Calculated properties

At the LDA level, the (10-10) surface of δ′-NbN (P63/mmc) (10.3 Å film) shows a DOS within ~0.2 eV of E_F of 0.542 states/eV per atom. At the r²SCAN level, Zr₅CN₄ (C2/m, monoclinic) shows a DOS within ~0.2 eV of E_F of 0.292 states/eV per atom. At the PBE+D3(BJ) level, an atomically thin sheet of HfPtSe₂Te₂ (Pm, monoclinic) (1 layer) shows a DOS within ~0.2 eV of E_F of 0.253 states/eV per atom. At the optB88-vdW level, Heusler NbRu₂Al shows a DOS within ~0.2 eV of E_F of 0.080 states/eV per atom. At the r²SCAN level, PdNi₃ (Pmmm, orthorhombic) shows a DOS within ~0.2 eV of E_F of 1.193 states/eV per atom, a spin polarisation near the Fermi level of -77.93 % and a maximum local spin moment of 0.896 Bohr magnetons. At the PBE level, the (11-20) surface of HfGa (P-6m2) (10.9 Å film) shows a DOS within ~0.2 eV of E_F of 0.822 states/eV per atom. At the optB88-vdW level, tantalum(IV) selenide (P6₃/mmc, hexagonal) shows a DOS within ~0.2 eV of E_F of 0.832 states/eV per atom. According to PBEsol, a (010)-oriented surface of TaNbAsP (Imm2, orthorhombic) (8.5 Å film) has a DOS within ~0.2 eV of E_F of 0.714 states/eV per atom. At the PBE level, a (112̄0)-oriented surface of calcium subnitride (R3̄m, rhombohedral) (3.6 Å film) shows a DOS within ~0.2 eV of E_F of 0.285 states/eV per atom. According to r²SCAN, a (111)-oriented surface of LuIn₃ (Pm3̄m, cubic) (10.4 Å film) (remark: doubtful) has a DOS within ~0.2 eV of E_F of 0.431 states/eV per atom. At the optB88-vdW level, a (101̄0)-oriented surface of MgYAg (P6̄2m, hexagonal) (6.5 Å film) (remark: doubtful) shows a DOS within ~0.2 eV of E_F of 1.089 states/eV per atom. According to PBEsol, Ca₂Pd₂Ge (Fdd2, orthorhombic) has a DOS within ~0.2 eV of E_F of 0.324 states/eV per atom. According to r²SCAN, a (100)-oriented surface of SrZrAg₂Ga₂ (Imm2, orthorhombic) (4.3 Å film) has a DOS within ~0.2 eV of E_F of 0.905 states/eV per atom. At the rev-vdW-DF2 level, a (101̄0)-oriented surface of zirconium mononitride (P6₃/mmc, hexagonal) (11.0 Å film) shows a DOS within ~0.2 eV of E_F of 0.368 states/eV per atom. At the PBEsol level, CrHf2CN2 (P3m1) (remark: doubtful) shows a DOS within ~0.2 eV of E_F of 0.151 states/eV per atom and a spin polarisation near the Fermi level of -64.06 %. According to PBEsol, a (112̄0)-oriented surface of WCo (P6̄m2, hexagonal) (6.7 Å film) has a DOS within ~0.2 eV of E_F of 1.468 states/eV per atom, a spin polarisation near the Fermi level of -18.59 % and a maximum local spin moment of 0.687 Bohr magnetons. According to LDA, a film with its surfaces parallel to the (100) planes of thorium diantimonide (about 9 Å thick, with Bi for the outermost Sb) (remark: doubtful) has a DOS within ~0.2 eV of E_F of 0.730 states/eV per atom. According to PBEsol, a (001)-oriented surface of indium metal (I4/mmm, tetragonal) (11.3 Å film) has a DOS within ~0.2 eV of E_F of 0.547 states/eV per atom. At the PBEsol level, a (111)-oriented surface of Cu3Au-type Pt₃Cd (4.6 Å film) shows a DOS within ~0.2 eV of E_F of 1.165 states/eV per atom. According to r²SCAN, a (112̄0)-oriented surface of hexagonal vanadium diboride (7.5 Å film) has a DOS within ~0.2 eV of E_F of 0.323 states/eV per atom. According to PBEsol, a (100)-oriented surface of HfZrTi₂N₂ (Cmmm, orthorhombic) (3.5 Å film) has a DOS within ~0.2 eV of E_F of 0.764 states/eV per atom. At the optB86b-vdW level, bcc molybdenum shows a DOS within ~0.2 eV of E_F of 0.640 states/eV per atom and a Fermi-surface average of v_F of 7.811 10⁵ m/s. At the optB88-vdW level, a sheet of TaMo2S5Se (Cm) (1 layer) shows a DOS within ~0.2 eV of E_F of 0.354 states/eV per atom. At the PBE level, a (001)-oriented surface of MnP-type palladium monosilicide (Pnma, orthorhombic) (6.2 Å film) shows a DOS within ~0.2 eV of E_F of 0.467 states/eV per atom. At the PBE level, the (100) surface of VReSi4 (C2/m) (19.1 Å film) shows a DOS within ~0.2 eV of E_F of 0.361 states/eV per atom. At the PBEsol level, PbSi2Ge3 (P3m1) shows a DOS within ~0.2 eV of E_F of 0.149 states/eV per atom. According to RPBE, the (111) surface of NiSi2 (Fm-3m) (9.3 Å film) has a DOS within ~0.2 eV of E_F of 0.334 states/eV per atom. According to LDA, CoNi₂Si₆ (Immm, orthorhombic) has a DOS within ~0.2 eV of E_F of 0.155 states/eV per atom. According to r2SCAN+rVV10, TaW₂Mo (C2/c, monoclinic) (remark: doubtful) has a DOS within ~0.2 eV of E_F of 0.364 states/eV per atom. At the PBEsol level, a (100)-oriented surface of TiGeSb (P4/nmm, tetragonal) (3.7 Å film) shows a DOS within ~0.2 eV of E_F of 0.884 states/eV per atom. According to PBEsol, a (001)-oriented surface of CaBi₂ (Cmcm, orthorhombic) (6.8 Å film) (remark: doubtful) has a DOS within ~0.2 eV of E_F of 0.937 states/eV per atom. At the LDA level, a film with its surfaces parallel to the (111) planes of chromium metal (about 11 Å thick, with Mn for the outermost Cr) shows a DOS within ~0.2 eV of E_F of 0.847 states/eV per atom.